Calculated properties

formula; system; method; remark; electric field in the film perpendicular to the interfaces (positive in the polarisation direction) [MV/cm]
a shorted capacitor of tetragonal (P4mm) PbTiO3 (001) between V(001) electrodes; 17 cation planes thick, ending in TiO2, bcc V strained to fit the film, abrupt single-domain model; r2SCAN+rVV10; "not checked against measurements; the electrode is strained by up to 7.9%; sensitive to the k-mesh; carriers spilled into the film in r2SCAN+rVV10, so barriers and fields reflect a pinned band edge, not the interface"; -0.8
a shorted capacitor of tetragonal (P4mm) PbTiO3 (001) between Pt(001) electrodes; 17 cation planes thick, ending in PbO, at -1% biaxial strain, fcc Pt strained to fit the film, abrupt single-domain model; r2SCAN+rVV10; not checked against measurements; -1.2
metal-ferroelectric-metal stack of (001)-oriented Pca2_1 Hf0.5Zr0.5O2 and Ta(001) electrodes at zero bias; 8 cation monolayers, no alloy disorder, single-domain state, abrupt contacts to bcc Ta strained onto the film, P defined relative to centrosymmetric cubic fluorite; TASK on r2SCAN+rVV10 geometries; not checked against measurements; -2.2
short-circuited Mo(110)/Pca2_1-Hf0.5Zr0.5O2(001)/Mo(110) heterostructure; 8 cation planes thick, ordered alloy, bcc Mo strained to fit the film, abrupt single-domain model, polarization counted from cubic fluorite, with 1/2 O removed and 1/2 F added for each outermost cation at its top interface, polarized toward the top interface; r2SCAN+rVV10; not checked against measurements; -0.8